[HSE06 hybrid DFT] rhombohedral Bi2Te3 (R-3m), S_Te, Wyckoff position 6c, coordinated by 3 Bi and 2 Te at 3.36 Å on average: distance from the S atom to its nearest neighbour, Bi (charge 0) = 2.75 Å, displacement of the S atom from the lattice site (charge 0) = 0.48 Å